{"formula": "TaW2Mo(110)", "sg": "F-43m", "case": "6.7 Å film", "xc": "DFT-HSE06", "theoretical E_g [eV]": 0.00}
{"formula": "SrSn2Te3", "sg": "Pmc21", "case": "(110) surface, 8.0 Å film", "xc": "DFT-r2SCAN", "specific surface energy [J/m2]": 0.30}
{"formula": "ScAs", "case": "(001) slab, about 14 Å thick", "xc": "N12-SX", "workfunction [eV]": 4.19}
{"formula": "ordered Mg0.25Zn0.75O", "sg": "Cmmm", "case": "Cd at the Zn position (site 2 of 2), 1 in 12", "xc": "DFT-PBEsol", "substitution energy [eV]": 1.21}
{"formula": "LiNi2Si(110)", "sg": "Fm-3m", "case": "5.8 Å film", "xc": "optB88-vdW", "density of electronic states g(E) within roughly 0.2 eV on either side of the Fermi level [states/eV per atom]": 0.517}
{"formula": "Zr2Ni12Si7", "sg": "P-3", "case": "Sb at the Si position (6-fold site), 1 in 14", "xc": "DFT-r2SCAN", "substitution energy [eV]": 1.11}
{"formula": "Cu2Sb3(10-11)", "sg": "R-3c", "case": "11.2 Å film", "xc": "DFT-HSE06", "workfunction [eV]": 4.46}
{"formula": "U2Co2Sn", "sg": "P4/mbm", "case": "(100) surface, 3.6 Å film", "xc": "PBEsol+SOC", "workfunction [eV]": 3.06}
{"formula": "In2Al4P3Sb3", "sg": "P3m1", "case": "Cd at the In position (next to 3 P and 1 Sb), 1 in 8", "xc": "r²SCAN0", "theoretical max. energy gap near E_F [eV]": 0.593, "theoretical HOMO-LUMO gap [eV]": 0.000}
{"formula": "MnGaGe", "sg": "P4/nmm", "case": "In at the Ge position, 1 in 8", "xc": "DFT-HSE06", "substitution energy [eV]": 0.29}
{"formula": "WN(110)", "sg": "Pm-3m", "case": "12.5 Å film", "experiment": "WN (phase not stated): work function 5 eV (capacitor top electrode material)", "xc": "DFT-PBEsol", "workfunction [eV]": 3.76}
{"formula": "ZrCoC(10-10)", "sg": "P-62m", "case": "10.3 Å film", "xc": "DFT-r2SCAN", "density of electronic states g(E) within roughly 0.2 eV on either side of the Fermi level [states/eV per atom]": 0.206, "spin polarization P close to the Fermi level [%]": 5.48, "largest local spin magnetic moment μ_spin [μ_B]": 1.578}